First-principles data

crystal & symmetry & case & functional & result \\
\hline
CaBe2N2 & I4/mcm & - & DFT-r2SCAN & density 2.73 g/cm³; energy above competing phases -92 meV/atom; cohesive energy 5.13 eV/atom \\
In2La5Rh & Pbam, #55 & - & r2SCAN+rVV10 & net magnetic moment 0.0 μB/atom \\
CaW2B6 & Immm & gap: HSE06 & Meep, on r2SCAN & mask's difference in best focus between two pitches 5.2 nm; contrast of the mask's dense lines 97.8 % \\
Ba2Cu2O10PtSrY2 & C2/m, #12 & temperature: 300 & DFT-HSE06 & share of the heat-carrying phonons' scattering that is by four-phonon collisions at 300 K by the Boltzmann equation in HSE06 8.6 %; free path beyond which half of the heat is carried at 300 K by the Boltzmann equation in HSE06 14.0 nm \\